We ran r2SCAN on NaAu(IO$_3$)$_4$ (P1, no. 1) and found that its m* of holes at 6° from the c-axis is 4.0 m_0, its hole mass 2° off the (010) normal is 8.3 m_0 and its hole eff. mass (12° from a) is 22 m_0. We ran r2SCAN on CoRuAl$_2$ (Fm$\bar{3}$m, no. 225) and found that its electronic density of states at the Fermi level N(E$_F$) is 0.28 per eV per atom.